Simulation summary

At the DFT-r2SCAN level, Cs2CaCl4 in I4/mmm, No. 139 shows an ion-clamped dielectric constant of 2.51.
At the DFT-r2SCAN level, Cs2TiO3 in Cmce, No. 64 shows a density of 4.41 g cm⁻³, a decomposition energy (negative if stable) of -33 meV atom⁻¹ and a crystal binding energy relative to isolated atoms of 5.05 eV atom⁻¹.
According to r²SCAN+rVV10, SiPCl in R3m, No. 160 has a magnetization M of 0.00 μB per atom.
According to PBEsol, harmonic, TlBAs2 in I-42d, No. 122 has a lowest zone-centre optic phonon wavenumber calculated with PBEsol (negative when imaginary) of 50 1/cm, a highest zone-centre vibrational frequency in PBEsol neglecting LO–TO splitting of 555 1/cm, a min ωph(q) over cell-doubling q (PBEsol, < 0 if imaginary) of 39 1/cm, a most negative imaginary-mode wavenumber calculated with the PBEsol functional (0 if none) of 0 1/cm, a highest PBEsol phonon frequency of 568 1/cm and a PBEsol mean phonon frequency ⟨ω⟩ of 240 1/cm.
According to DFT-HSE06, Rb2I2ClF3 in Pm, No. 6 has a calculated min. direct gap of 3.82 eV.
When BN (F-43m) is measured, the static permittivity is 7.1 (cubic, 300 K, IR reflectivity). At the r²SCAN+D4 level, BN in F-43m, No. 216 shows an εs of 6.9.
At the DFT-r2SCAN level, La4PoO4Se in P4/mmm, No. 123 shows a calculated band gap of 1.96 eV.
According to DFT-r2SCAN, NiPo2Cl in R-3m, No. 166 has a ħω_p (minimum over directions) of 2.12 eV, a free-carrier plasma frequency along the direction where it is highest of 4.21 eV, a root-mean-square Fermi speed ⟨v_F²⟩^(1/2) of 6.04 10⁵ m/s, an electron mean free path–resistivity product λρ_0 of 22.7 10⁻¹⁶ Ω m², a best-axis resistivity scaling figure of merit ρ0 × λ of 17.2 10⁻¹⁶ Ω m² and a resistivity–mean free path product along the least favorable axis of 64.0 10⁻¹⁶ Ω m².
At the DFT-r2SCAN level, ordered Mg0.25Zn0.75O in Pm-3m, No. 221 shows a shear modulus of elasticity of 88 GPa and a Young's modulus of 229 GPa.
According to DFT-HSE06, (NF4)(BrF4) in I-4 has a calculated band gap of 4.57 eV.
At the r²SCAN+rVV10 level, Mg2SiSe4 in Pnma, No. 62 shows a mean atomic volume of 23.1 A^3/atom.
According to DFT-r2SCAN, SrSn3 in R-3m has a root-mean-square Fermi speed ⟨v_F²⟩^(1/2) of 5.68 10⁵ m/s and an intermediate-to-minimum plasma frequency ratio of 1.0.
According to DFT-r2SCAN, Li2TlGe in Fm-3m, No. 225 has a magnetization M of 0.00 μB per atom.
According to DFT-r2SCAN, TiOF2 in P4/mmm, No. 123 (remark: without LO-TO splitting) has an ω_max(Γ) of 460 1/cm.
At the DFT-r2SCAN level, Hg2GeSe4 in I-4, No. 82 shows an ion-clamped dielectric constant of 9.43.
According to G0W0 from r²SCAN (with r²SCAN's spin-orbit coupling added), Cs2Te2 in Immm, No. 71 has a calculated minimum direct band gap (G0W0+SOC) of 2.94 eV and a calculated ΔEg (direct minus fundamental, SOC-corrected G0W0) of 0.37 eV.
At the DFT-r2SCAN level, LaOs3Si2 in P6/mmm, No. 191 shows a highest Γ-point phonon frequency without LO–TO splitting of 477 1/cm, a wavenumber of the softest optical phonon of 42 1/cm and an in-phase vibration frequency of La and its periodic replicas of 85 1/cm.
According to DFT-r2SCAN, CdAs2O6 in P-31m, No. 162 has an ion-clamped dielectric constant of 3.77, a lowest zone-centre optical mode frequency of 134 1/cm and a maximum phonon frequency ω_max at Γ (with NAC) of 773 1/cm.
At the DFT (LDA) level, Zr2BI2 in P-3m1, No. 164 shows a mean atomic volume of 22.7 A^3/atom.
At the a learned potential, on a structure that the potential relaxed and DFT didn't level, SrSb2C2O8 in Aea2 shows a mean atomic volume of the structure optimised with a machine-learned potential and not with DFT of 12.90 A^3/atom, an E_f (MLIP energy and geometry, not DFT-relaxed) of -1.890 eV atom⁻¹ and a MLIP energy above competing phases (MLIP-relaxed structure, no DFT relaxation) of 11 meV atom⁻¹.
When Hg3Te2Cl2 (I213) is measured, the density is 7.12 g/cm³ (powder). According to r²SCAN+rVV10, Hg3Te2Cl2 in I2_13, No. 199 has a density of 7.63 g cm⁻³, a decomposition energy (negative if stable) of -59 meV atom⁻¹ and a crystal binding energy relative to isolated atoms of 1.96 eV atom⁻¹.
At the phonons alone in r²SCAN, at 300 K level, half-Heusler MgNiBi in F-43m, No. 216 shows an electron MFP at 300 K from r²SCAN of 11.4 nm.
At the r²SCAN with independent particles and HSE06's gap, at long wavelengths level, double perovskite Ba2MgMoO6 shows a zero-frequency birefringence at the independent-particle level of 0.000 and a long-wavelength refractive index (IPA) of 2.20.
According to r²SCAN+rVV10, PbNb2CCl2 in P-3m1, No. 164 has a density of 6.57 g cm⁻³, a decomposition energy (negative if stable) of 89 meV atom⁻¹, a crystal binding energy relative to isolated atoms of 5.45 eV atom⁻¹ and a Fermi-level density of states of 0.34 per eV per atom.